[GGA-PBE] BaSbCl in Cc (remark: without LO-TO splitting): highest Γ-point phonon frequency = 117 cm^-1